First-principles data

At the PW91 level, Si4GeC3 in P-43m, No. 215 shows an energy of mixing from SiC and SiGe in the F-43m structure of 409.6 meV/atom.
According to r²SCAN, Si4Ge3C in P-43m, No. 215 (remark: doubtful: it includes the strain energy of another functional's geometry) has an energy of mixing from SiC and SiGe in the F-43m structure of 284.8 meV/atom.